Simulation summary

Formula	Space group	Case	Method	Lattice parameter along the a axis [Å]	c-axis lattice parameter [Å]	avg. dopant–NN distance (6 neighbors) [Å]	Atomic volume change ΔΩ/Ω_0 [%]
Pb2Sn2S3Se	R3m	P-on-S substitution (PS) (next to 6 Sn), 1 in every 12 substituted	DFT (r2SCAN)	4.181	41.27	2.840	-1.826